DFT results

[HSE06] missing O atom near the interface of amorphous Al₂O₃ with amorphous InGaZn₄O₇, 0.7 Å from interface 1 in a-Al₂O₃, coordinated by 2 Al and 1 Zn, E_F at the a-InGaZn₄O₇ VBM, chemical potential referenced to O₂ molecules (remark: one site in one model; includes a wider rearrangement of the stack; not checked against measurements): E_f (q = +1) = 3.10 eV, E_f (q = 0) = 5.58 eV
[HSE06] La on Si's site in a stack of amorphous SiO2 between W(110) electrodes with 1.8 more O per nm², 9.5 Å from the electrode's outer plane at interface 1, in the amorphous SiO2, at a site bonded to 4 O, 8.8×10¹³ per cm² (remark: one site in one model): defect charge state q at the Fermi level of the electrode = -1 e, number of electrons transferred from the defect to the electrode (Bader) = -0.43, nearest-neighbour distance of the La atom (La–O) = 2.21 angstrom, Bader charge of the La atom = 2.24 e